Calculated properties

We ran PET-MAD-S 1.6 (machine-learned potential) on AlNbTiC (11$\bar{2}$0) (P$\bar{3}$m1) (7.7 Å thick layer) and found that its specific surface energy is 2.6 J m⁻².